DFT results

At the PBE level, the (100) surface of WVO4 (Cmmm) (13.3 Å film) shows a net magnetization of 0.3 Bohr magnetons per atom. According to WC, Zn incorporated on the Cu sublattice ($\mathrm{Zn_{Cu}}$) (site 1 of 2) in famatinite-type Cu$_3$AsSe$_4$ (1 in every 12 substituted) (remark: doubtful: it includes the strain energy of another functional's geometry) has an energy of substitution of -0.8 eV. According to PBE, Zr$_2$TaC (P6$_3$/mmc) has a near-Fermi-level density of states (DOS, window half-width ≈ 0.4 eV) of 0.833 states/eV per atom. At the PBE level, the (11$\bar{2}$0) ordered Si$_{0.5}$Sn$_{0.5}$ surface (R$\bar{3}$m) (hydrogen-terminated film, 6.4 Å thick) shows an E$_{vac}$ − E$_{VBM}$ of 4.8 eV. According to PBEsol, a neutral Cr-on-Pb antisite (5-fold site) in CrPb2O5 (C2/m) (32-atom cell, from the pure elements) (remark: doubtful: it relaxed to a cell whose proportions differ from the given one's by over 8%) has a formation energy of -0.2 eV. At the r2SCAN level, Cl substituting for N (site 5 of 6) in TiTa2Nb3N6 (P3m1) (16.7% Cl) shows an average nearest-neighbor distance at the 6-coordinate dopant site of 2.679 angstrom and a volumetric strain based on volume per atom of 18.90 %. At the PBEsol level, Mo$_2$WO$_9$ (P$\bar{3}$m1) shows a crystal density of 5.259 g/cm³, a mean nearest-neighbour (NN) spacing of 1.896 angstrom, an a-axis lattice constant of 5.369 angstrom, a unit cell dimension c of 6.574 angstrom, a mean W–neighbor distance (6 nearest neighbors) of 1.904 angstrom and a mean Mo–neighbor distance (6 nearest neighbors) of 1.895 angstrom. According to GFN1-xTB (tight binding), a two-dimensional crystal of TaNbW$_2$S$_8$ has a near-Fermi-level density of states (DOS, window half-width ≈ 0.4 eV) of 0.520 states/eV per atom. According to PET-OMAD-S (machine-learned potential), Hf$_3$CN$_2$ (P$\bar{3}$m1) has a min. optical phonon freq. at Γ (imag. as negative) of 102.9 cm-1. At the PET-OMat-S (machine-learned potential) level, an In3TeSeS(11-20) slab (P3m1) (slab thickness = 4.1 Å) shows an E$_{surf}$ of 0.1 J/m^2. According to r2SCAN+D3(BJ), ordered In$_{0.5}$Ga$_{0.5}$S (P6$_3$mc) has a volume of 24 Å³/atom. At the PBEsol level, a neutral In vacancy ($\mathrm{V_{In}}$) in ordered In$_{0.25}$Ga$_{0.75}$As (Amm2) (32-atom host supercell, chemical potentials taken from the elemental phases) shows a formation energy of 2.8 eV. At the GLLB-SC level, ZnHgS2 (Cm) shows a directionally averaged hole effective mass (harmonic mean) of 0.319 mₑ. At the PBE level, the (100) θ-Al$_2$O$_3$ surface (C2/m) (slab thickness = 5.8 Å) shows a conduction band minimum below the vacuum level of 2.7 eV. Measurements on Al2O3 (amorphous) find an electron affinity of 3 eV. At the WC level, the (11-20) surface of TiTaC2 (R-3m) (9.3 Å film) (remark: doubtful: it includes the strain energy of another functional's geometry) shows an E$_{surf}$ of 4.0 J/m^2. At the revPBE level, Cl incorporated on the N sublattice ($\mathrm{Cl_{N}}$) (site 1 of 2) in HfZr$_2$CN$_2$ (Imm2) (25% Cl-doped) shows a near-Fermi-level density of states (DOS, window half-width ≈ 0.4 eV) of 0.291 states/eV per atom.